Calculated properties

Calculations on a neutral V(Ga) center (site 2 of 2) in Bi1 Ga2 La1 O6 in No. 146 (supercell of 30 atoms) with DFT (PBE) yield an average nearest-neighbor outward relaxation at the defect site of 0.199 Å and a largest displacement of a host atom of 0.460 Å.

Calculations on a neutral Se-on-Te antisite in WMoSe3Te in P3m1 (24-atom cell) with PBE+D3(BJ) yield an average nearest-neighbor outward relaxation at the defect site of -0.032 Å and a largest displacement of a host atom of 0.032 Å.